{"formula": "Ga6N5As", "sg": "P3m1", "case": "neutral N vacancy (site 2 of 5), 36-atom cell, from the pure elements", "xc": "vdW-DF-C09", "remark": "doubtful: it includes the strain energy of another functional's geometry", "defect formation energy [eV]": 1.75}
{"formula": "rhombohedral SnSi₄C₅", "sg": "No. 160", "case": "V(C)⁰ defect (site 5 of 5), vs. pure elements, 40 atoms/cell", "xc": "SevenNet-0 (machine-learned potential)", "defect formation energy [eV]": 2.10}
{"formula": "hexagonal MoNbSe₄", "sg": "No. 187", "case": "V(Se)⁰ defect (next to 3 Mo), vs. pure elements, 24 atoms/cell", "xc": "rev-vdW-DF2", "defect formation energy [eV]": 3.29}
{"formula": "trigonal CdZn₂S₃", "sg": "No. 156", "case": "V(Zn)⁰ defect (site 1 of 4), vs. pure elements, 36 atoms/cell", "xc": "optB88-vdW", "remark": "doubtful: it includes the strain energy of another functional's geometry", "defect formation energy [eV]": 4.14}
{"formula": "rhombohedral GeSi₃", "sg": "No. 166", "case": "Si(Ge)⁰ defect, 32-atom supercell, Si-rich conditions", "xc": "PBEsol+D3(BJ)", "defect formation energy [eV]": 2.55}
{"formula": "fcc platinum", "case": "Hᵢ⁰ defect, vs. pure elements, 27 atoms/cell", "xc": "MACE-MPA-0 (machine-learned potential)", "defect formation energy [eV]": 0.48}
{"formula": "monoclinic CuAl₆", "sg": "No. 12", "case": "Oᵢ⁰ defect, 28-atom supercell, Cu-rich conditions", "xc": "SevenNet-l3i5 (machine-learned potential)", "defect formation energy [eV]": -3.36}
{"formula": "trigonal Ba₃CaRu₂O₉", "sg": "No. 164", "case": "V(Ba)⁰ defect (site 2 of 2), vs. pure elements, 30 atoms/cell", "xc": "AM05", "remark": "doubtful: it includes the strain energy of another functional's geometry", "defect formation energy [eV]": 6.39}
{"formula": "monoclinic Cd₅S₃SeTe", "sg": "No. 8", "case": "V(Cd)⁰ defect (site 4 of 5), vs. pure elements, 30 atoms/cell", "xc": "PBE+D3", "remark": "doubtful: it includes the strain energy of another functional's geometry", "defect formation energy [eV]": 3.50}
{"formula": "Si2GeO6", "sg": "C2", "case": "neutral Cu interstitial, 54-atom cell, from the pure elements", "xc": "MACE-MPA-0 (machine-learned potential)", "defect formation energy [eV]": 2.12}
{"formula": "monoclinic Ge₅Si₁₁", "sg": "No. 6", "case": "V(Ge)⁰ defect (site 4 of 5), 32-atom supercell, Si-rich conditions", "xc": "PET-OMat-S (machine-learned potential)", "defect formation energy [eV]": 3.40}
{"formula": "face-centered cubic iridium", "case": "Irᵢ⁰ defect, vs. pure elements, 27 atoms/cell", "xc": "MEAM (force field)", "defect formation energy [eV]": 18.35}
{"formula": "orthorhombic Mg₅ZnCdSe₇", "sg": "No. 44", "case": "V(Mg)⁰ defect (site 3 of 5), vs. pure elements, 28 atoms/cell", "xc": "PBEsol", "defect formation energy [eV]": 4.13}
{"formula": "orthorhombic Sn₃GeO₈", "sg": "No. 47", "case": "V(O)⁰ defect (site 3 of 4), vs. pure elements, 24 atoms/cell", "xc": "vdW-DF-C09", "defect formation energy [eV]": 3.99}
{"formula": "In4SbP3", "sg": "P-43m", "case": "neutral P-on-Sb antisite, 32-atom cell, from the pure elements", "xc": "SevenNet-l3i5 (machine-learned potential)", "defect formation energy [eV]": -0.19}
{"formula": "rhombohedral Zn₂SeTe", "sg": "No. 160", "case": "Seᵢ⁰ defect, in-plane biaxial strain of +0.5%, (0001) orientation (pseudocubic {111}), 28-atom simulation cell, elemental phases as reference", "xc": "PET-MAD-S 1.6 (machine-learned potential)", "defect formation energy [eV]": 1.76}
{"formula": "monoclinic In₃Al₂P₄As", "sg": "No. 8", "case": "V(P)⁰ defect (site 2 of 4), vs. pure elements, 30 atoms/cell", "xc": "PET-OMAD-S (machine-learned potential)", "defect formation energy [eV]": 2.38}
{"formula": "cubic Rh₂CdSn", "sg": "No. 225", "case": "V(Cd)⁰ defect, vs. pure elements, 32 atoms/cell", "xc": "PET-OMAD-S (machine-learned potential)", "defect formation energy [eV]": 0.89}
{"formula": "trigonal In₂AsSb", "sg": "No. 156", "case": "Inᵢ⁰ defect, vs. pure elements, 36 atoms/cell", "xc": "MACE-MPA-0+D3(BJ) (machine-learned potential)", "defect formation energy [eV]": 1.24}
{"formula": "orthorhombic ZrTi₃O₈", "sg": "No. 65", "case": "V(O)⁰ defect (site 2 of 3), vs. pure elements, 24 atoms/cell", "xc": "PBEsol", "defect formation energy [eV]": 4.71}
{"formula": "Sc2InGaN4", "sg": "R-3m", "case": "neutral N vacancy (next to 3 Ga and 3 Sc), 32-atom cell, from the pure elements", "xc": "PET-OMat-S (machine-learned potential)", "defect formation energy [eV]": 2.91}
{"formula": "monoclinic In₃AlN₄", "sg": "No. 6", "case": "Arᵢ⁰ defect, vs. pure elements, 32 atoms/cell", "xc": "WC", "remark": "doubtful: it includes the strain energy of another functional's geometry", "defect formation energy [eV]": 5.68}
{"formula": "tetragonal BaSrTi₂O₆ (BST50)", "sg": "No. 107", "case": "Oᵢ⁰ defect, vs. pure elements, 30 atoms/cell", "xc": "AM05", "remark": "doubtful: it includes the strain energy of another functional's geometry", "defect formation energy [eV]": 1.57}
{"formula": "trigonal ZrTi₂N₃", "sg": "No. 164", "case": "V(N)⁰ defect (next to 6 Ti), vs. pure elements, 24 atoms/cell", "xc": "PBEsol", "remark": "doubtful: it includes the strain energy of another functional's geometry", "defect formation energy [eV]": 2.97}